{"compound": "rutile (O2Ti)", "system": "substitutional tungsten on the titanium site (WTi), charge +2, atom: Ti with 6 O at 1.87 to 2.06 Å, 3.0 Å from the defect", "method": "PBEsol ΔSCF on r2SCAN geometries", "remark": "such values missed their lab check, which had only other elements", "change in titanium 2p binding energy from its perfect-crystal value [eV]": 0.06}
{"compound": "beta-N4Si3", "space_group": "P6_3/m", "system": "hydrogen–titanium complex (H_i–Ti_Si), charge -1, atom: Ti with 1 H at 1.73 Å and 4 N at 1.91 to 1.99 Å, part of the defect", "method": "HSE06 ΔSCF on r2SCAN geometries", "remark": "such values missed their lab check, which had only other elements", "Ti 2p core-level binding energy shift relative to substitutional Ti on the Si site in charge state 0 [eV]": -1.16}